First-principles data

Formula	Space group	Functional	Mean interatomic distance between calcium and its 5 nearest neighbouring atoms [Å]
monoclinic NbLaCa2O6	C2/m, #12	DFT-r2SCAN	2.381
monoclinic WScCa2O6	C2/m, #12	DFT-r2SCAN	2.415